Calculated properties

compound & symmetry & case & functional & result \\
\hline
monoclinic tin cadmium sulfide (SnCdS₂) & Cm & same cell size and shape as SnZnS₂ & PBE+D3(BJ) & avg. NN distance rNN 2.503 Å; average Cd-site bond length (3 nearest neighbors) 2.559 Å \\
rock-salt CTa & - & -3% [111] uniaxial strain, lateral dimensions fixed & PBEsol & avg. NN distance rNN 2.199 Å; shortest Ta–neighbor distance in the first coordination shell 2.199 Å; maximum first-shell bond length around tantalum 2.199 Å \\
SnSi4C5 & Cm & +1% uniaxial strain along [010], other dimensions held & PBEsol & avg. NN distance rNN 1.908 Å; shortest C–neighbor distance in the first coordination shell 1.858 Å; maximum first-shell bond length around carbon 2.157 Å \\
monoclinic Mn-Fe-Co compound MnFe₃Co₄ & Cm & (001)-plane biaxial strain: +2.4%, cell clamped out of plane & PBEsol & avg. NN distance rNN 2.421 Å; shortest Fe–neighbor distance in the first coordination shell 2.424 Å; maximum first-shell bond length around iron 2.500 Å \\
monoclinic yttrium scandium indium nitride (Y₃Sc₂InN₆) & Cm & (001)-plane biaxial strain: +2%, cell clamped out of plane & PBEsol & avg. NN distance rNN 2.310 Å; shortest In–neighbor distance in the first coordination shell 2.302 Å; maximum first-shell bond length around indium 2.582 Å \\
Zn2FeSi & Fm-3m & on the lattice of Co2FeSi & PBE & avg. NN distance rNN 2.434 Å; average Zn-site bond length (8 nearest neighbors) 2.434 Å \\
tetragonal AlAs₂BiGa₂ & I4̄m2 & same cell size and shape as Ga₂AlAs₂Sb & PBE & avg. NN distance rNN 2.525 Å; average Bi-site bond length (4 nearest neighbors) 2.680 Å \\
trigonal S₂Se₂SnV & P3m1 & same cell size and shape as NbSnS₂Se₂ & rev-vdW-DF2 & avg. NN distance rNN 2.539 Å; average V-site bond length (6 nearest neighbors) 2.495 Å \\
orthorhombic zirconium tungsten germanide (Zr₂WGe₆) & C222 & shear strain of +3% between the [100] and [010] directions & PBEsol & avg. NN distance rNN 2.667 Å; shortest Ge–neighbor distance in the first coordination shell 2.647 Å; maximum first-shell bond length around germanium 2.971 Å \\
rhombohedral niobium titanium nitride (NbTiN₂) & R3m & same cell size and shape as HfTiN₂ & PBEsol & avg. NN distance rNN 2.020 Å; average Nb-site bond length (4 nearest neighbors) 2.070 Å \\
Y2Sc2InN5 & I4/mmm & -2.4% biaxial strain in the (001) plane, other dimensions held & PBEsol & avg. NN distance rNN 2.266 Å; shortest Y–neighbor distance in the first coordination shell 2.295 Å; maximum first-shell bond length around yttrium 2.502 Å \\
lead selenide (PbSe) & - & freestanding sheet, strained +1% along both in-plane axes & PBEsol & avg. NN distance rNN 2.778 Å; z_max − z_min of the atomic positions 2.824 Å; shortest Pb–neighbor distance in the first coordination shell 2.778 Å; maximum first-shell bond length around lead 3.087 Å \\
MnTiO4 & Cmmm & +2.4% biaxial strain in the (100) plane, other dimensions held & LDA & avg. NN distance rNN 1.899 Å; shortest O–neighbor distance in the first coordination shell 1.888 Å; maximum first-shell bond length around oxygen 2.031 Å \\
rhombohedral CHfNZr & R3m & (0001)-plane biaxial strain: +2%, cell clamped out of plane & PBE & avg. NN distance rNN 2.331 Å; shortest Hf–neighbor distance in the first coordination shell 2.320 Å; maximum first-shell bond length around hafnium 2.336 Å \\
tetragonal ordered Hf₀.₅Ti₀.₅O₂ & P4̄2₁m & same cell size and shape as HfSnO₄ & PBEsol & avg. NN distance rNN 1.982 Å; average Ti-site bond length (6 nearest neighbors) 2.035 Å \\
AgYSe2 & P3m1 & on the lattice of AgBiSe2 & PBE & avg. NN distance rNN 2.721 Å; average Y-site bond length (4 nearest neighbors) 2.809 Å \\